Simulation summary

[r2SCAN] tantalum hemicarbide (Ta2C) (P-3m1), diffusion of interstitial N, N adjacent to 3 Ta at the highest saddle for diffusion parallel to the (001) plane: minimum N-Ta distance = 1.91 Å, d(N–nearest ideal Ta site) = 1.73 Å, jump length λ of the nitrogen atom = 1.86 Å